Simulation summary

With HSEsol, we obtain for a Se substitutional on S (Se_S) (site 3 of 3) in Ag2GaS3 in Cc (1/24 substitution) a N(E) within ~0.4 eV of E_F of 0.406 states/eV per atom.

Calculations on a neutral Sc antisite on the Ge site (Sc_Ge) in Sc3FeIn3Ge2 in P31m (27-atom supercell) with DFT-LDA yield a N(E) within ~0.4 eV of E_F of 0.781 states/eV per atom.

With r²SCAN+rVV10, we obtain for a Ni substitutional on Ge (Ni_Ge) in Fe3Ge in Fm-3m (1/8 substitution) a N(E) within ~0.4 eV of E_F of 0.800 states/eV per atom, a spin polarization near E_F of -53.97 %, a net μ_spin per cell of 59.49 μB and a highest spin moment of any atom of 2.719 μB.

Calculations on a Mn substitutional on Nb (Mn_Nb) (7-fold site) in Nb5Te4 in I4/m (1/15 substitution) with DFT (PBEsol) (remark: doubtful: it relaxed to a cell whose proportions differ from the given one's by over 8%) yield a N(E) within ~0.4 eV of E_F of 0.593 states/eV per atom, a spin polarization near E_F of -4.51 %, a net μ_spin per cell of 3.717 μB and a highest spin moment of any atom of 3.373 μB.